La(OH)Br2 [P21/m] by r²SCAN+rVV10 -> electron effective mass at 11° from the normal to the ab plane 1.4 mₑ, me*[010] 1.5 mₑ, electron effective mass in a direction tilted 11 degrees from the a axis 1.6 mₑ
Rb2LiAuH4 [Fddd] by DFT (r2SCAN) -> a-axis electron effective mass 0.30 mₑ, me*[010] 0.53 mₑ, me*[001] 0.59 mₑ
TaP₄S₅Cl₅ [P-1, No. 2] by r²SCAN+rVV10 -> electron effective mass along a direction 17° from [110] 4.4 mₑ, electron effective mass at 15° from the normal to the ab plane 6.3 mₑ, electron effective mass along a direction 17° from [1−10] 11 mₑ
Cu₂PtBr₅ [P1, No. 1] by r²SCAN+rVV10 -> electron effective mass in a direction tilted 2 degrees from the a axis 0.24 mₑ, electron effective mass along a direction 2° from [01−1] 9.5 mₑ, electron effective mass along a direction 4° from [1−1−1] 18 mₑ
ScInO3 [R-3] by DFT (r2SCAN) -> me* in the ab plane 0.52 mₑ, me*[001] 0.41 mₑ
LiFePuO₆ [P4₂nm, No. 102] by DFT (r2SCAN) -> me* in the ab plane 26 mₑ, me*[001] 30 mₑ
SrEuGeSe4 [Ama2] by r²SCAN+rVV10 -> me*[001] 0.38 mₑ, a-axis electron effective mass 0.55 mₑ, me*[010] 0.68 mₑ
Rb3TiBr7 [Cm] by r²SCAN+rVV10 -> me*[010] 5.2 mₑ, electron effective mass in a direction tilted 3 degrees from the a axis 6.2 mₑ, electron effective mass at 3° from the normal to the ab plane 24 mₑ
KAsO₃ [P2₁2₁2₁, No. 19] by DFT (r2SCAN) -> a-axis electron effective mass 0.53 mₑ, me*[001] 0.64 mₑ, me*[010] 0.68 mₑ
NiTeO₄ [Imma, No. 74] by r²SCAN+U+rVV10 -> a-axis electron effective mass 0.31 mₑ, me*[010] 0.37 mₑ, me*[001] 0.64 mₑ
Tl₂PdI₂Br₂ [Pmm2, No. 25] by r²SCAN+rVV10 -> me*[010] 0.44 mₑ, me*[001] 0.44 mₑ, a-axis electron effective mass 3.1 mₑ
LiLa₂CuO₂S₂ [P-4m2, No. 115] by DFT (r2SCAN) -> me* in the ab plane 0.52 mₑ, me*[001] 14 mₑ
C₁₀H₁₂Ag₂N₂O₆S₈ [P2₁/c, No. 14] by r²SCAN+rVV10 -> me*[001] 1.0 mₑ, me*[010] 22 mₑ
Sr₄GdBiO₈ [P2/m, No. 10] by DFT (r2SCAN) -> me*[010] 0.52 mₑ, effective electron mass at 19° to the c direction 0.66 mₑ, conduction-band effective mass 19° off the bc-plane normal 0.87 mₑ
Ac₂SiCl₂ [P-3m1, No. 164] by r²SCAN+rVV10 -> me* in the ab plane 0.34 mₑ, me*[001] 0.57 mₑ
Bi₂CdO₂Se₂ [P4₂/nmc, No. 137] by DFT (r2SCAN) -> me* in the ab plane 0.20 mₑ, me*[001] 1.9 mₑ
Rb₃PdF₅ [P4/mbm, No. 127] by DFT (r2SCAN) -> me*[001] 36 mₑ
C₁₃H₁₃ClN₄O₆ [P-1, No. 2] by r²SCAN+rVV10 -> effective electron mass at 3° to the c direction 9.7 mₑ, electron effective mass in a direction tilted 3 degrees from the a axis 19 mₑ
TlMnRuO₆ [P312, No. 149] by DFT (r2SCAN) -> me* in the ab plane 1.2 mₑ, me*[001] 1.4 mₑ
RbGaHfBr6 [P-31c] by r²SCAN+rVV10 -> me* in the ab plane 9.1 mₑ, me*[001] 17 mₑ
CrN2 [P-6m2] by DFT (r2SCAN) -> me* in the ab plane 1.0 mₑ, me*[001] 1.8 mₑ
Y₃InTe₆ [Cmc2₁, No. 36] by r²SCAN+rVV10 -> me*[001] 0.38 mₑ, me*[010] 0.69 mₑ, a-axis electron effective mass 1.5 mₑ
CsEuSiS4 [P212121] by r²SCAN+rVV10 -> a-axis electron effective mass 7.6 mₑ, me*[010] 15 mₑ
ordered Ga₀.₅Al₀.₅Te [P-6m2, No. 187] by r²SCAN+rVV10 -> me* in the ab plane 0.31 mₑ, me*[001] 1.1 mₑ
ZnSeO3 [Pnma] by DFT (r2SCAN) -> me*[010] 0.70 mₑ, a-axis electron effective mass 0.80 mₑ, me*[001] 1.1 mₑ
Th₃PN₃ [R-3, No. 148] by DFT (r2SCAN) -> me* in the ab plane 0.53 mₑ, me*[001] 0.44 mₑ
Fr₂IrF₆ [I4/mmm, No. 139] by DFT (r2SCAN) -> me* in the ab plane 14 mₑ, me*[001] 20 mₑ
Ba₃Bi₂O₆ [P-1, No. 2] by DFT (r2SCAN) -> conduction-band effective mass 11° off the bc-plane normal 1.6 mₑ, electron effective mass at 14° from the b axis 4.7 mₑ, effective electron mass at 7° to the c direction 9.2 mₑ
Cu₂Ga₂Se₇Cl₈ [C2/c, No. 15] by r²SCAN+rVV10 -> electron effective mass in a direction tilted 2 degrees from the a axis 1.5 mₑ, electron effective mass at 2° from the normal to the ab plane 9.8 mₑ, me*[010] 12 mₑ
Li₂VTeO₆ [Pnn2, No. 34] by DFT (r2SCAN) -> me*[010] 1.4 mₑ, me*[001] 2.1 mₑ, a-axis electron effective mass 4.1 mₑ
C₆H₄BrNO₂ [P2₁/c, No. 14] by r²SCAN+rVV10 -> me*[010] 5.2 mₑ, conduction-band effective mass 14° off the bc-plane normal 9.2 mₑ, effective electron mass at 14° to the c direction 31 mₑ
Rb₂NiPd₂S₄ [Fmmm, No. 69] by DFT (r2SCAN) -> a-axis electron effective mass 0.55 mₑ, me*[001] 1.5 mₑ, me*[010] 1.7 mₑ